First-principles data

[r2SCAN+rVV10] TlSc5Te8 [C2/m]: formation energy = -1.3 eV/atom
[r2SCAN] PaNi5H [F-43m]: formation energy = -0.2 eV/atom
[r2SCAN] Zr8MoTc [P4/m]: formation energy = -0.1 eV/atom
[r2SCAN] Ca3Mg3CuTl2 [P-62m]: formation energy = -0.3 eV/atom
[r2SCAN] LiGaSi2O6 [C2]: formation energy = -2.7 eV/atom
[r2SCAN] SrNi2P2 [I4/mmm]: formation energy = -0.9 eV/atom
[r2SCAN+rVV10] TlAg3TiSe4 [P-43m]: formation energy = -0.5 eV/atom
[PBEsol] Sc2MoC2N [P6_3/mmc]: formation energy = -1.0 eV/atom
[r2SCAN] CsIrH3 [P6_3/mmc]: formation energy = -0.2 eV/atom
[r2SCAN] Ra2Pd2Tl [Immm]: formation energy = -0.4 eV/atom
[r2SCAN+rVV10] Rb2HgTe2 [Cmc2_1]: formation energy = -0.9 eV/atom
[r2SCAN] NaDyPb2 [Fm-3m]: formation energy = -0.4 eV/atom